First-principles data

According to GGA-PBEsol, the band of the bend of OH bonded to Si (mixed with the Si-O stretch of OH bonded to Si; motion of the slab's own bonds; one mode per cell) at the reacting site after the step O-H* + SiHCl3 → O-SiHCl2* + HCl on amorphous SiO2 slab bearing 4.1 OH per square nanometer of surface (computational cell 1.5 nm² in area) (remark: not checked against measurements; one small patch, and a learned potential made the glass; the product may have lower forms; rough, from few k-points) has an infrared intensity (per cell, summed over both in-plane directions) of 380 km/mol.
According to GGA-PBEsol, the band of the C-C stretch of CH bonded to two C (mixed with the Si-C stretch of C bonded to two C and Si; bend of CH bonded to two C; the 4th highest in wavenumber of 4 such; one mode per cell) at the reacting site after the step Si-H* + SiPh(OMe)3 → Si-SiPh(OMe)2* + MeOH on H-terminated Si(100)-(2×1) (one H per dimer atom) (computational cell 1.2 nm² in area) (remark: not checked against measurements; the product may have lower forms) has an infrared intensity (per cell, field normal to the surface) of 8.2 km/mol.